an isolated pair of neutral I and Ir atoms (lowest electronic state found, spin-unrestricted) was studied in scalar-relativistic r²SCAN, where its ⟨S²⟩ at 0.4 Å equals 2.00, its ⟨S²⟩ at 0.45 Å equals 0.00, its ⟨S²⟩ at 0.5 Å equals 0.00, its ⟨S²⟩ at 0.6 Å equals 2.01, its ⟨S²⟩ at 0.7 Å equals 0.00 and its ⟨S²⟩ at 0.8 Å equals 0.00. Within scalar-relativistic r²SCAN, the K + Ag system (two neutral atoms in free space) (most stable electronic state found within the spin-unrestricted approach) is found to have a ⟨S²⟩ at 0.6 Å of 2.00, a ⟨S²⟩ at 0.7 Å of 0.00, a ⟨S²⟩ at 0.8 Å of 0.00, a ⟨S²⟩ at 0.9 Å of 0.00, a ⟨S²⟩ at 1 Å of 0.00 and a ⟨S²⟩ at 1.1 Å of 0.00. the P + Ga system (two neutral atoms in free space) (most stable electronic state found within the spin-unrestricted approach) was studied in scalar-relativistic r²SCAN, where its ⟨S²⟩ at 1.1 Å equals 0.00, its ⟨S²⟩ at 1.2 Å equals 0.00, its ⟨S²⟩ at 1.3 Å equals 0.00, its ⟨S²⟩ at 1.4 Å equals 0.00, its ⟨S²⟩ at 1.5 Å equals 0.00 and its ⟨S²⟩ at 1.6 Å equals 0.00. Within scalar-relativistic r²SCAN, the Ne + Xe system (two neutral atoms in free space) (most stable electronic state found within the spin-unrestricted approach) is found to have a ⟨S²⟩ at 1.8 Å of 0.00, a ⟨S²⟩ at 2 Å of 0.00, a ⟨S²⟩ at 2.2 Å of 0.00, a ⟨S²⟩ at 2.4 Å of 0.00, a ⟨S²⟩ at 2.6 Å of 0.00 and a ⟨S²⟩ at 2.8 Å of 0.00.